Computed values

## YZrN$_2$ (space group R-3m, no. 166)
r²SCAN results
atomic volume: 13.2 Å3/atom